DFT results

Crystal  System  Functional  Remark  Result
Si3N4(0001) (β phase, NH2: 6.0 nm⁻², NH: 6.0 nm⁻²)  C atom (in C6H18N3Zr; bonded to 2 H, N and C; one of 2 alike) of the adsorbed product of the step N-Zr(NEtMe)3* + NH3 → N-Zr(NH2)(NEtMe)2* + HNEtMe (earlier: Zr(NEtMe)4 binds at N-H and loses NEtMe as HNEtMe), 0.67 nm⁻² coverage  PBEsol ΔSCF on r2SCAN+rVV10 geometries  its lab check passed, but had no case like this; the product may have lower forms  E_B(C 1s) (adsorbate-free surface E_vac = 0, calibrated to one experimental line) 289.27 eV
hydroxyl-covered wurtzite-type ZnO(0001) bearing 5.6 bridge-bonded OH groups per square nanometer  C atom (in C2H5; bonded to 3 H and C) of reacted AlEt3 (split into C4H10Al (on O) and C2H5 (on Zn)), 0.92 nm⁻² coverage  PBEsol ΔSCF on r2SCAN+rVV10 geometries  its lab check passed, but had no case like this; the slab has an unscreened polarization field; the slab's own field lowers the top's lines by roughly 0.2 eV against the substrate's; other products may be lower  E_B(C 1s) (adsorbate-free surface E_vac = 0, calibrated to one experimental line) 287.66 eV
a-Al2O3 with OH coverage of 7.2 nm⁻²  C atom (bonded to 2 H, N and C) of intact adsorbed (3-aminopropyl)triethoxysilane, 0.45 nm⁻² coverage  HSE06 ΔSCF on r2SCAN+rVV10 geometries  its lab check passed, but had no case like this; one small patch, and a learned potential made the glass; the surface is metastable, as it has a lower form  E_B(C 1s) (adsorbate-free surface E_vac = 0, calibrated to one experimental line) 291.30 eV
bare W(110)  C atom (bonded to 3 H and N, and to W of the surface) of intact adsorbed Ta(NMe2)5, coverage 0.88 per nm²  RPBE ΔSCF on r2SCAN+rVV10 geometries  its lab check passed, but had no case like this; partly dissociated, with a bond stretched by over 18%; at best metastable, as a reacted form is lower  C 1s BE (vs. E_F, one-point calibration to experiment) 285.27 eV
clean Al(111)  C atom (in C12H10Co2O6; bonded to H, C and 2 Co) of reacted dicobalt hexacarbonyl tert-butylacetylene (rearranged), 0.91 nm⁻² coverage  r2SCAN ΔSCF on r2SCAN+rVV10 geometries  its lab check passed, but had no case like this; other products may be lower; a charge-transfer final state, so the main line may lie higher  C 1s BE (vs. E_F, one-point calibration to experiment) 284.03 eV
hydroxylated monoclinic ZrO2(-111) surface (4.5 bridging OH/nm²)  C atom (bonded to 2 C and F, and to Zr of the surface) of intact adsorbed hexafluorobutadiene, 0.75 nm⁻² coverage  r2SCAN ΔSCF on r2SCAN+rVV10 geometries  its lab check passed, but had no case like this  E_B(C 1s) (adsorbate-free surface E_vac = 0, calibrated to one experimental line) 290.51 eV
SiO2(101) (α-cristobalite, single SiOH: 4.9 nm⁻²)  C atom (in C6H15O6Si; bonded to H, 2 O and C) of the adsorbed product of the step O-Si(OEt)3* + O3 → O-Si(OEt)2(OCHMe-OOOH)* (earlier: Si(OEt)4 binds at O-H and loses OEt as EtOH), 0.61 nm⁻² coverage  PBEsol ΔSCF on r2SCAN+rVV10 geometries  its lab check passed, but had no case like this; the product may have lower forms  E_B(C 1s) (adsorbate-free surface E_vac = 0, calibrated to one experimental line) 294.03 eV
pristine AlN(10-10)  C atom (bonded to O and Co) of intact adsorbed CoCp(CO)2, 1.08 nm⁻² coverage  PBEsol ΔSCF on r2SCAN+rVV10 geometries  its lab check passed, but had no case like this; less sure, as electrons probably drifted into a level that the hole pulls down  E_B(C 1s) (adsorbate-free surface E_vac = 0, calibrated to one experimental line) 291.96 eV
unpassivated Si(111) surface in the 2×2 adatom–rest-atom structure  C atom (bonded to 3 H and C) of intact adsorbed EtOH, 0.65 nm⁻² coverage  HSE06 ΔSCF on r2SCAN+rVV10 geometries  the real surface's full reconstruction is left out  E_B(C 1s) (adsorbate-free surface E_vac = 0, calibrated to one experimental line) 290.64 eV
pristine TiN(100)  C atom (in C11H10Co2O5; bonded to O and Co; one of 4 alike) of the adsorbed product of the step CCTBA → CO* + C11H10Co2O5* (CCTBA dissociates at its Co-C bond), 0.86 nm⁻² coverage  PBEsol ΔSCF on r2SCAN+rVV10 geometries  its lab check passed, but had no case like this; the product may have lower forms  C 1s BE (vs. E_F, one-point calibration to experiment) 286.08 eV
amorphous HfO2 surface with F at an areal density of 6.7 atoms/nm²  C atom (bonded to 3 H and Al, and to Hf of the surface) of intact adsorbed AlMe3, 0.84 nm⁻² coverage  PBEsol ΔSCF on r2SCAN+rVV10 geometries  its lab check passed, but had no case like this; one small patch, and a learned potential made the glass; the surface is metastable, as it has a lower form  E_B(C 1s) (adsorbate-free surface E_vac = 0, calibrated to one experimental line) 289.20 eV
bare Mo(110)  C atom (bonded to 2 H, N and C, and to Mo of the surface) of intact adsorbed Hf(NEt2)4, coverage 0.65 per nm²  PBEsol ΔSCF on r2SCAN+rVV10 geometries  its lab check passed, but had no case like this  C 1s BE (vs. E_F, one-point calibration to experiment) 285.52 eV